Calculated properties

(101)-oriented α-cristobalite SiO2 with 4.9 single surface silanol groups per square nanometer, etch step (*O)2ZrF2 + HF(g) + H2O(g) → (*O)ZrF3···*OH + H2O(g) (HF adding across the Zr-O back bond, with H2O as the proton's relay; once the site has reacted with 1 HF; Zr in place of the reacting Si atom; the site also has a dative bond to *OH), 1.63 nm² supercell / HSE06-D3(BJ)//r2SCAN+rVV10 (remark: r2SCAN+rVV10 missed its lab check on barriers) / barrier height relative to the separated reactants -1.44 eV